Simulation summary

| Crystal | Space group | System | expt. | Method | Result |
|---|---|---|---|---|---|
| SrPtP | P-6m2 | - | - | r²SCAN+rVV10 | ρ_calc 7.99 g/cm³; energy above the convex hull of competing phases 17 meV atom⁻¹; cohesive energy of the solid 5.10 eV per atom; density of states at the Fermi energy 0.39 per eV per atom |
| barium orthosilicate (Ba₂SiO₄) | Cmcm | - | Ba2SiO4 (Pnma): density 5.4 g/cm³ | r²SCAN | ρ_calc 5.04 g/cm³; cohesive energy of the solid 6.05 eV per atom |
| K2Pd3Se4 | Fddd | no spin | - | r²SCAN | ρ_calc 5.10 g/cm³; cohesive energy of the solid 3.49 eV per atom |
| Nb₂EuCsO₇ | Pmm2 | - | - | r²SCAN | ρ_calc 5.65 g/cm³; energy above the convex hull of competing phases 52 meV atom⁻¹; cohesive energy of the solid 6.15 eV per atom; density of states at the Fermi energy 0.12 per eV per atom |
| RbLiSiF6 | P-31c | - | - | r²SCAN | ρ_calc 2.97 g/cm³; energy above the convex hull of competing phases 17 meV atom⁻¹; cohesive energy of the solid 4.75 eV per atom |
| MnY₂Li₃As₄ | P3̄m1 | - | - | PBE | ρ_calc 4.48 g/cm³; energy above the convex hull of competing phases 65 meV atom⁻¹; cohesive energy of the solid 3.80 eV per atom; density of states at the Fermi energy 0.26 per eV per atom |
| cesium hexaiodotellurate (Cs₂TeI₆) | Fm3̄m | - | density 4.83 g/cm³ (K2PtCl6 type, calculated from X-ray cell, X-ray powder diffraction) | r²SCAN | ρ_calc 4.55 g/cm³; energy above the convex hull of competing phases -73 meV atom⁻¹; cohesive energy of the solid 2.19 eV per atom |
| MoVCr₂O₈ | Imm2 | - | - | r²SCAN+U | ρ_calc 5.12 g/cm³; energy above the convex hull of competing phases 41 meV atom⁻¹ |
| Ni₅GdH₃ | P31m | - | - | r²SCAN | ρ_calc 8.34 g/cm³; energy above the convex hull of competing phases 105 meV atom⁻¹; cohesive energy of the solid 4.00 eV per atom; density of states at the Fermi energy 0.55 per eV per atom |
| AuCaP | P6₃/mmc | - | - | r²SCAN | ρ_calc 7.12 g/cm³; energy above the convex hull of competing phases 9 meV atom⁻¹; cohesive energy of the solid 3.97 eV per atom; density of states at the Fermi energy 0.16 per eV per atom |
| FeCoCsO₄ | C2 | - | - | r²SCAN+U | ρ_calc 4.06 g/cm³ |
| EuHF₃ | P4/nmm | - | - | r²SCAN | ρ_calc 5.05 g/cm³; cohesive energy of the solid 4.56 eV per atom |
| Cs₃SbO₄ | I4̄2m | - | - | r²SCAN+rVV10 | ρ_calc 4.75 g/cm³; energy above the convex hull of competing phases 54 meV atom⁻¹; cohesive energy of the solid 3.78 eV per atom |
| InZnLiP₂ | P4̄m2 | - | - | r²SCAN | ρ_calc 4.23 g/cm³; energy above the convex hull of competing phases 47 meV atom⁻¹; cohesive energy of the solid 2.94 eV per atom |
| Lu2Pd2Tl | P4/mbm | - | - | r²SCAN | ρ_calc 12.15 g/cm³; cohesive energy of the solid 4.60 eV per atom; density of states at the Fermi energy 0.36 per eV per atom |
| ReOs | Pnma | - | - | PBE | ρ_calc 21.44 g/cm³; energy above the convex hull of competing phases -15 meV atom⁻¹; cohesive energy of the solid 8.21 eV per atom; density of states at the Fermi energy 0.67 per eV per atom |
| KCuFe2S4 | Pc | - | - | r²SCAN | ρ_calc 3.31 g/cm³; cohesive energy of the solid 3.93 eV per atom |
| RbCsS | P4/nmm | - | - | r²SCAN+rVV10 | ρ_calc 3.71 g/cm³; energy above the convex hull of competing phases 33 meV atom⁻¹; cohesive energy of the solid 2.80 eV per atom |
| CuBe2F6 | C2/c | - | - | r²SCAN | ρ_calc 1.99 g/cm³; energy above the convex hull of competing phases 73 meV atom⁻¹; cohesive energy of the solid 4.74 eV per atom |
| Ti₄N₅ | Cmcm | - | - | r²SCAN | ρ_calc 4.94 g/cm³; energy above the convex hull of competing phases 25 meV atom⁻¹; cohesive energy of the solid 6.45 eV per atom; density of states at the Fermi energy 0.24 per eV per atom |
| FeLuLa₂O₆ | Cmc2₁ | - | - | r²SCAN | ρ_calc 6.82 g/cm³; energy above the convex hull of competing phases 53 meV atom⁻¹; cohesive energy of the solid 6.62 eV per atom |
| Ca2MoRu3B4 | P2/m | - | - | r²SCAN | ρ_calc 6.35 g/cm³; energy above the convex hull of competing phases 73 meV atom⁻¹; cohesive energy of the solid 5.66 eV per atom; density of states at the Fermi energy 0.46 per eV per atom |
| Li7Rh | P-6m2 | - | - | r²SCAN | ρ_calc 1.98 g/cm³; energy above the convex hull of competing phases 44 meV atom⁻¹; cohesive energy of the solid 2.06 eV per atom; density of states at the Fermi energy 0.32 per eV per atom |
| LaKTe₂ | R3̄m | - | - | r²SCAN | ρ_calc 4.58 g/cm³; energy above the convex hull of competing phases -110 meV atom⁻¹; cohesive energy of the solid 4.10 eV per atom |